First-principles data

* ordered Sc$_{0.5}$Al$_{0.5}$N (P3m1), under biaxial strain of -4.5% in the (0001) plane, other dimensions fixed: PET-OMat-S (machine-learned potential) E(ε) − E(0) 62.96 meV atom⁻¹, mean in-plane normal stress in the tension-positive convention -19.54 GPa
* TaKO$_{3}$ (Pm$\bar{3}$m), (001) biaxial strain, ε = -2%: PBE E(ε) − E(0) 15.94 meV atom⁻¹, mean in-plane normal stress in the tension-positive convention -10.51 GPa
* cubic TiC, ε_[111] = -1%, uniaxial: GFN1-xTB (tight binding) E(ε) − E(0) 1.066 meV atom⁻¹, axial stress under uniaxial loading (tensile positive) -3.535 GPa
* ordered Ge$_{0.75}$Si$_{0.25}$ (P$\bar{4}$m2), (001) biaxial strain, ε = -1.5%: Tersoff (force field) E(ε) − E(0) 4.877 meV atom⁻¹, mean in-plane normal stress in the tension-positive convention -2.408 GPa
* zinc-blende GaAs, ε_[110] = -1.2%, uniaxial: PET-OMAD-S (machine-learned potential) E(ε) − E(0) 1.029 meV atom⁻¹, axial stress under uniaxial loading (tensile positive) -1.216 GPa
* fluorite-type BaF$_{2}$, under biaxial strain of -3% in the (111) plane, other dimensions fixed: PBEsol E(ε) − E(0) 18.09 meV atom⁻¹, mean in-plane normal stress in the tension-positive convention -4.891 GPa
* MgGeN$_{2}$ (P3m1), (0001) biaxial strain, ε = +0.8%: LDA E(ε) − E(0) 1.462 meV atom⁻¹, mean in-plane normal stress in the tension-positive convention 2.420 GPa
* wurtzite BP (P6$_{3}$mc), under biaxial strain of +2.4% in the (11$\bar{2}$0) plane, other dimensions fixed: MACE-MPA-0+D3(BJ) (machine-learned potential) E(ε) − E(0) 15.08 meV atom⁻¹, mean in-plane normal stress in the tension-positive convention 8.436 GPa
* zinc-blende AlAs (F-43m), +1.6% uniaxial strain along [001]: revPBE E(ε) − E(0) 1.413 meV atom⁻¹, axial stress under uniaxial loading (tensile positive) 1.207 GPa
* sphalerite (ZnS), (001) biaxial strain, ε = -2%: PET-OMAD-S (machine-learned potential) E(ε) − E(0) 4.520 meV atom⁻¹, mean in-plane normal stress in the tension-positive convention -1.925 GPa
* AlBNAs (R3m), -3% uniaxial strain along [0001], other dimensions held: SCAN E(ε) − E(0) 13.93 meV atom⁻¹, axial stress under uniaxial loading (tensile positive) -12.15 GPa
* β-cristobalite SiO2 (I-42d), -2% uniaxial strain along [001]: PET-OMAD-S+D3(BJ) (machine-learned potential) E(ε) − E(0) 1.174 meV atom⁻¹, axial stress under uniaxial loading (tensile positive) -1.285 GPa